{"formula": "Ge3Si5", "sg": "Cm", "xc": "DFT (PBEsol)", "length of lattice vector a [Å]": 12.96, "cell length b [Å]": 3.911, "c-axis lattice parameter [Å]": 6.762}
{"formula": "BaFe2S3", "sg": "Cmcm", "case": "(110) surface, 13.2 Å film", "xc": "DFT-LDA", "remark": "doubtful", "DOS near E_F (about ±0.2 eV) [states/eV per atom]": 0.671}
{"formula": "In2AlScO6", "sg": "R3, rhombohedral", "xc": "DFT (PBEsol)", "atomic volume [Å3/atom]": 11.2}
{"formula": "Al2InScO6", "sg": "R3, rhombohedral", "xc": "revPBE", "remark": "doubtful", "harmonic mean of the directional hole effective masses [m_e]": 4.709}
{"formula": "ZnCdO2", "sg": "P-4m2", "xc": "vdW-DF", "bulk modulus B [GPa]": 112}
{"formula": "In6Te2Se3S", "sg": "Cm", "xc": "r²SCAN+D3(BJ)", "atomic volume [Å3/atom]": 31.6}
{"formula": "AgCa2Si", "sg": "Amm2, orthorhombic", "case": "(010) surface, 5.9 Å thick layer", "xc": "DFT (PBE)", "DOS near E_F (about ±0.2 eV) [states/eV per atom]": 0.711}
{"formula": "L21 SnCo2Ti", "case": "(110) surface, 4.2 Å thick layer", "xc": "DFT-LDA", "magnetic moment per atom [μ_B/atom]": 0.00}
{"formula": "CaBe2Ge2", "sg": "P4/nmm", "case": "(100) surface, 6.0 Å film", "xc": "DFT (PBE)", "WF [eV]": 4.15}
{"formula": "AgCuAl2O4", "sg": "P-6m2", "case": "(11-20) surface, 4.4 Å film", "xc": "vdW-DF-cx", "specific surface energy [J/m2]": 1.88}
{"formula": "GaInSTe", "case": "two-dimensional crystal", "xc": "DFT-LDA", "calculated VBM–CBM gap [eV]": 1.57}
{"formula": "NiAs-type chromium(II) telluride", "case": "(10-10) surface, 7.0 Å thick layer", "xc": "DFT (PBE)", "DOS near E_F (about ±0.2 eV) [states/eV per atom]": 0.450, "spin polarisation near the Fermi level [%]": 22.89, "maximum site-projected spin moment [μB]": 3.713}
{"formula": "ordered NbAs0.5P0.5", "sg": "Imm2, orthorhombic", "case": "(100) surface, 10.1 Å thick layer", "xc": "PW91", "WF [eV]": 4.35}
{"formula": "Sn3GeS6Se2", "sg": "P1", "xc": "r²SCAN+D3(BJ)", "average electron effective mass [m_e]": 0.33}
{"formula": "GaTe (gallium monotelluride)", "case": "neutral antisite tellurium on the gallium sublattice in a sheet, periodic cell with 36 atoms", "xc": "DFT (PBEsol)", "remark": "doubtful", "WF [eV]": 4.83}
{"formula": "Heusler AlRu2Ti", "sg": "Fm-3m, cubic", "case": "(110) surface, 17.0 Å thick layer", "xc": "DFT (PBEsol)", "avg. NN distance r_NN [Å]": 2.566, "height difference between the highest and lowest nuclei in the film [Å]": 14.97, "smallest interatomic separation [Å]": 2.501}